At the DD-PBE0 level, C₄H₈N₁₀S₈ in P-1 shows a calculated lowest direct band-gap energy E_dir of 2.379 eV.